SevenNet-l3i5 (machine-learned potential) run on magnesium lanthanum palladium germanide MgLaPd2Ge2 [P-3m1] finished: shear modulus (Hill average) = 23.50 GPa, Young's modulus (Hill average) = 64.81 GPa, elastic constant C11 = 147.0 GPa, elastic constant C12 = 79.24 GPa, elastic constant C13 = 60.53 GPa, elastic constant C33 = 117.8 GPa
PBEsol run on Ba3As2P4N8O6 [P-1], +2.4% axial strain along [001] at fixed cross-section finished: static permittivity = 13.8
LDA run on CdZn5SSe5 [Cm] finished: calculated smallest direct gap = 1.104 eV
PBEsol run on Ti3CN2 [P-3m1] finished: density of states within about 0.2 eV of the Fermi level = 0.371 states/eV per atom, shear modulus (Hill average) = 206.2 GPa, Young's modulus (Hill average) = 499.8 GPa, elastic constant C11 = 555.0 GPa, elastic constant C12 = 146.5 GPa, elastic constant C13 = 166.3 GPa
HISS+SOC run on Ta3Nb4 intermetallic [I4/mmm], biaxially strained by -2.4% in the (001) plane finished: density of states within about 0.2 eV of the Fermi level = 1.113 states/eV per atom, energy relative to the unstrained cell = 15.45 meV/atom, mean in-plane stress, positive in tension = -6.008 GPa
PET-OMat-S (machine-learned potential) run on NiIn4 [Pm-3m] finished: energy of formation = -0.01 eV/atom
SCAN run on AlSnO3 [P-31m] finished: hole mass (harmonic mean over directions) = 0.522 m_e
PBEsol run on Co7Al2 intermetallic [P-3m1] finished: spin polarisation near the Fermi level = -74.13 %, shear modulus (Hill average) = 70.79 GPa, Young's modulus (Hill average) = 190.6 GPa, elastic constant C11 = 354.8 GPa, elastic constant C12 = 156.6 GPa, elastic constant C13 = 110.8 GPa
PBEsol run on BaWSe4 [I41/amd] (remark: doubtful) finished: static permittivity = 10.8
PBEsol run on BaZnOTe [Cmcm] finished: bulk modulus = 48 GPa
r²SCAN+SOC run on Ti3C2Ge [P63/mmc], +0.8% biaxial strain in the (0001) plane finished: density of states within about 0.4 eV of the Fermi level = 0.314 states/eV per atom, energy relative to the unstrained cell = 2.001 meV/atom, mean in-plane stress, positive in tension = 3.282 GPa
MACE-MPA-0+D3(BJ) (machine-learned potential) run on HfZrS4 [P-3m1], +2.25% biaxial strain in the (0001) plane finished: volume = 22.5 Å³/atom
r²SCAN run on ZnIn2 intermetallic [I4/mcm] finished: resistivity times mean free path, ρλ (along c) = 8.361 10⁻¹⁶ Ω m²
r²SCAN run on sodium tin oxide Na2Sn2O5 [C2/m] finished: mean distance from the Sn site to its 5 nearest neighbours = 2.033 Å
WC run on vanadium molybdenum nitride VMoN [P4/nmm] finished: volume = 11.0 Å³/atom
PBEsol run on CuGaSTe [I212121] (remark: doubtful: the gap is so narrow that the bands may be inverted) finished: mean electron mass = 0.05 m_e
TM run on In3Al2N2As3 [R3m], using the In3Al2N2P3 cell parameters finished: density of states within about 0.2 eV of the Fermi level = 0.067 states/eV per atom
OFR2 run on Ta4W intermetallic [R-3m] finished: density of states within about 0.2 eV of the Fermi level = 1.042 states/eV per atom
optB88-vdW run on potassium sodium lead bromide KNaPb2Br6 [R3] finished: hole mass (harmonic mean over directions) = 0.571 m_e
PET-OMat-S (machine-learned potential) run on RbMgSbI6 [P312] finished: shear modulus (Hill average) = 4.00 GPa, Young's modulus (Hill average) = 10.47 GPa, elastic constant C11 = 20.20 GPa, elastic constant C12 = 9.28 GPa, elastic constant C13 = 5.91 GPa, elastic constant C33 = 8.72 GPa
PBEsol run on Rb2TeS2 [Cmc21], +3% (001) biaxial strain, out-of-plane dimension fixed (remark: doubtful) finished: static permittivity = 11.4
r²SCAN run on cadmium lead tin telluride CdPbSn2Te4 [P2/m], using the MgPbSn2Te4 cell parameters finished: calculated band gap = 0.00 eV
PBEsol run on TaSi3Ge4 [R3m] finished: volume = 21.9 Å³/atom
HSE06 run on AlB2PAs2 [Imm2], +3.6% uniaxial strain along [010], other dimensions held finished: calculated smallest direct gap = 1.807 eV, energy relative to the unstrained cell = 15.61 meV/atom, uniaxial stress, positive in tension = 8.648 GPa